{"compound": "KAuS", "space_group": "Cmcm", "method": "HSE06", "remark": "doubtful: it relaxed to a cell whose proportions differ from the given one's by over 8%", "calculated lowest direct band-gap energy E_dir [eV]": 3.270}
{"compound": "LaCr2Ge2C", "space_group": "#123", "method": "LDA+SOC", "DOS near E_F (about ±0.4 eV) [states/eV per atom]": 0.818, "largest single-site spin moment (m_max) [Bohr magnetons]": 0.997, "highest atom-resolved orbital moment m_L in absolute value [Bohr magnetons]": 0.001}